formula	space group	functional	result
Sc2Nb4In3C3	C2/c	r2SCAN meta-GGA	electronic density of states at the Fermi level N(EF) 0.45 per eV per atom
LuCd3	Cmcm	r2SCAN meta-GGA	⟨V_Bader⟩(Lu) 17.2 Å3; ⟨V_Bader⟩(Cd) 24.2 Å3
Co5RhPt6	Immm	r2SCAN meta-GGA	average partial charge on cobalt by Bader partitioning 0.62 e; average partial charge on rhodium by Bader partitioning 0.05 e; average partial charge on platinum by Bader partitioning -0.52 e
K3Mn4F12	Im-3m	r2SCAN+U	lightness (L*) 5; a* -2; CIE 1976 b* coordinate -13; C* 13